Simulation summary

compound & symmetry & functional & result \\
\hline
ordered TlI1.5Br0.5 & I4mm & r2SCAN & net magnetic moment 0.00 μB per atom \\
HfCuSiP & P4/nmm & r2SCAN & computed band gap 0.00 eV \\
Bi7Ni2Fe3O18 & P3 & r²SCAN+U & computed least direct gap 1.75 eV \\
KPN2 & I-42d & r2SCAN & formation energy -0.71 eV per atom \\
Ra3Ga2N4 & Pnna & HSE06 & computed band gap 1.89 eV \\
HgF2·H2O & Cm & r²SCAN+rVV10 & net magnetic moment 0.00 μB per atom \\
ScBe4B & P6/mmm & r²SCAN, for the best-conducting or the mean polarisation & energy of the lowest plasmon for the best-conducting or the mean polarisation 18.45 eV \\
Li3Sc(BO3)2 & P312 & r2SCAN & density 2.65 g/cm³; cohesive energy 5.93 eV/atom \\
Sn2SiSe4 & Pc & r²SCANh & volume 31.7 Å³ per atom \\
ordered Cs0.5K0.5VS3 & P1 & r2SCAN & net magnetic moment 0.00 μB per atom \\
SrP & P-62m & r²SCAN+rVV10 & computed Kane energy of the transition across the least direct gap 0.20 eV \\
K2GaAs2 & Pnma & r²SCAN+rVV10 & formation energy -0.62 eV per atom \\